DFT results

zinc selenide, lithium-vacancy pair (Li_Zn–V_Se), charge +1, atom: Se with 3 Zn at 2.41 to 2.43 Å and 1 Li at 2.42 Å, 2.4 Å from the defect; HSE06 ΔSCF on r2SCAN geometries (remark: such values missed their lab check, which had only other elements); Se 3d XPS chemical shift relative to the defect-free host: -0.10 eV